Compound	Space group	Case	Method	Remark	Density of electronic states g(E) within roughly 0.2 eV on either side of the Fermi level [states/eV per atom]
Al2MoTi3	P-3m1	-	DFT (r2SCAN)	-	0.395
SrIr2In2	I4/mmm	(100) surface, 9.0 Å film	DFT (PBEsol)	doubtful	0.486